First-principles data

1. uncovered (0001) face of cobalt, surface Co atom (bonded to 9 Co, and to S of the adsorbate; level with the adsorbate-free surface's top heavy atom) beside reacted MeSO3H (split into CH3O2S (on Co) and OH (on Co)), coverage 1.19 per nm²: r2SCAN+rVV10 (remark: other products may be lower) shortest Co-Co bond distance 2.36 Å, longest Co-Co bond distance 2.61 Å, distance from surface Co to the bonded S atom of the adsorbate 2.11 Å